Computed values

DFT-PBEsol run on TiSiGe in P2/c finished: lattice constant a = 6.007 Å, lattice constant b = 4.873 Å, lattice constant c = 6.001 Å
PBE+D3(BJ) run on GaInSeTe in P3m1 finished: lattice constant a = 4.049 Å, lattice constant c = 16.71 Å, density = 5.474 g/cm³, mean distance to the nearest neighbour = 2.642 Å, mean spacing of the layers = 8.357 Å